{"formula": "NbMo₅", "sg": "#164", "xc": "AM05", "density of states within about 0.2 eV of the Fermi energy [states/eV per atom]": 0.522}
{"formula": "Sr₂FeTaO₆", "sg": "#123", "case": "+3% biaxial strain in the (001) plane, other dimensions held", "xc": "DFT (PBEsol)", "density of states within about 0.2 eV of the Fermi energy [states/eV per atom]": 0.260, "spin polarization near the Fermi level [%]": -42.73, "largest local spin magnetic moment μ_spin [Bohr magnetons]": 3.316, "strain energy [meV atom⁻¹]": 25.78, "mean biaxial stress (tension positive) [GPa]": 10.67}
{"formula": "Ni3Cu7", "sg": "C2/m", "xc": "DFT (PBEsol)", "density of states within about 0.2 eV of the Fermi energy [states/eV per atom]": 0.609}
{"formula": "Ca₂Ni₄AgAs₃", "sg": "#115", "xc": "HSE06 hybrid DFT", "density of states within about 0.2 eV of the Fermi energy [states/eV per atom]": 0.386}
{"formula": "TiRh₄Zn₂Ge", "sg": "#123", "case": "+2% biaxial strain in the (001) plane", "xc": "r2SCAN meta-GGA", "density of states within about 0.2 eV of the Fermi energy [states/eV per atom]": 0.322, "mean biaxial stress (tension positive) [GPa]": 4.089}
{"formula": "GeSSe", "sg": "P2", "xc": "rev-vdW-DF2", "remark": "doubtful: it relaxed to a cell whose proportions differ from the given one's by over 8%", "density of states within about 0.2 eV of the Fermi energy [states/eV per atom]": 0.111, "G_Hill [GPa]": 10.99, "VRH-averaged elastic modulus E [GPa]": 29.01, "Poisson's ratio (Voigt–Reuss–Hill average)": 0.321}
{"formula": "Fe₃Rh₅", "sg": "#123", "xc": "DFT-LDA", "density of states within about 0.2 eV of the Fermi energy [states/eV per atom]": 1.328, "spin polarization near the Fermi level [%]": 18.86, "largest local spin magnetic moment μ_spin [Bohr magnetons]": 2.021}
{"formula": "V₆C₃N", "sg": "#146", "case": "on the lattice of Ta6C3N", "xc": "r²SCAN-L", "density of states within about 0.2 eV of the Fermi energy [states/eV per atom]": 0.877}
{"formula": "Ti₃AuIn₂", "sg": "#123", "case": "+1.5% biaxial strain in the (001) plane", "xc": "optB88-vdW", "density of states within about 0.2 eV of the Fermi energy [states/eV per atom]": 0.926}
{"formula": "Cd₃SbBr₃", "sg": "#221", "xc": "SCAN", "density of states within about 0.2 eV of the Fermi energy [states/eV per atom]": 0.138}
{"formula": "CoSn", "sg": "#12", "xc": "DFT (PBEsol)", "density of states within about 0.2 eV of the Fermi energy [states/eV per atom]": 0.765, "G_Hill [GPa]": 71.87, "VRH-averaged elastic modulus E [GPa]": 183.6, "Poisson's ratio (Voigt–Reuss–Hill average)": 0.277, "longitudinal wave speed cL in a polycrystal [km/s]": 5.006, "transverse elastic wave velocity in the polycrystal [km/s]": 2.780}
{"formula": "NiAg₃O₆", "sg": "#65", "case": "on the lattice of NiCu3O6", "xc": "r2SCAN meta-GGA", "density of states within about 0.2 eV of the Fermi energy [states/eV per atom]": 0.680}